{"formula": "AgAuCu3In", "sg": "P3m1", "xc": "DFT (PBEsol)", "calculated bandgap energy [eV]": 0.00}
{"formula": "AsP2Pb2SbZn2", "sg": "P1", "xc": "r2SCAN meta-GGA", "atomic volume [Å3/atom]": 26.6}
{"formula": "Cd4Pb2Se3Te3", "sg": "Cm", "xc": "HSE06 hybrid DFT", "atomic volume [Å3/atom]": 33.9}
{"formula": "Y8Te3Se", "sg": "Amm2", "xc": "DFT (PBEsol)", "lowest zone-centre optic mode frequency (negative when imaginary) [cm^-1]": 35.89}
{"formula": "Ti2MnRh2NiGa2", "sg": "P-4m2", "xc": "PET-OMat-S (machine-learned potential)", "lowest zone-centre optic mode frequency (negative when imaginary) [cm^-1]": 122.4}
{"formula": "NbPd6Ta", "sg": "P-6m2", "xc": "DFT (PBEsol)", "E_form [eV per atom]": -0.47}
{"formula": "Co2GeSi3", "sg": "Pn-3m", "xc": "r2SCAN meta-GGA", "density of states N(E) averaged over approximately E_F ± 0.4 eV [states/eV per atom]": 0.317}
{"formula": "Ga4N3P", "sg": "R3m", "case": "pressurized to 2 GPa", "xc": "DFT (PBEsol)", "density of states N(E) averaged over approximately E_F ± 0.2 eV [states/eV per atom]": 0.073}
{"formula": "CoPtTiZn", "sg": "F-43m", "case": "in the TiCoNiZn lattice", "xc": "LDA (VWN)", "total magnetic moment per atom [μ_B/atom]": 0.12}
{"formula": "CsF6LuZn", "sg": "P312", "xc": "PET-MAD-S 1.6+D3(BJ) (machine-learned potential)", "elastic stiffness coefficient c44 [GPa]": 13.06, "Poisson's ratio (Voigt–Reuss–Hill average)": 0.357, "longitudinal sound speed in the polycrystalline material [km s⁻¹]": 3.187, "v_t (polycrystal) [km s⁻¹]": 1.502, "θ_D^el [K]": 187.8}
{"formula": "B2CrGaO6", "sg": "R-3", "case": "uniaxial strain ∥ [0001]: +2.25%, transverse dimensions constant", "xc": "AK13", "remark": "doubtful", "electron band mass [m₀]": 4.41}
{"formula": "Fe3Ta4V", "sg": "I4/mmm", "xc": "DFT (PBEsol)", "density of states N(E) averaged over approximately E_F ± 0.4 eV [states/eV per atom]": 0.877, "electron spin polarization in an energy window around E_F [%]": 26.72, "maximum atom-resolved spin moment [Bohr magnetons]": 0.955}
{"formula": "C8H12O4", "sg": "P-1", "xc": "rVV10", "lowest zone-centre optic mode frequency (negative when imaginary) [cm^-1]": 84.79}
{"formula": "Ni7Mg", "sg": "Fm-3m", "case": "+0.5% biaxial strain in the (001) plane", "xc": "r2SCAN meta-GGA", "density of states N(E) averaged over approximately E_F ± 0.2 eV [states/eV per atom]": 0.972, "electron spin polarization in an energy window around E_F [%]": -66.72, "maximum atom-resolved spin moment [Bohr magnetons]": 0.756}
{"formula": "AlFe6Si", "sg": "P-6m2", "xc": "PBEsol+SOC", "total magnetic moment per atom [μ_B/atom]": 1.48, "observed": "Fe3Al0.5Si0.5 (alloy): saturation moment per atom = 1.38 μB (10 K, spontaneous magnetisation, vibrating sample magnetometer)"}
{"formula": "1T-SnSe2", "sg": "P-3m1", "case": "+1.5% biaxial strain in the (10-10) plane", "xc": "r2SCAN+rVV10", "electron band mass [m₀]": 0.35, "observed": "SnSe2 (P-3m1): electron mass = 0.4 m_e (single crystal, effective mass, n-type, uncertainty 0.2)"}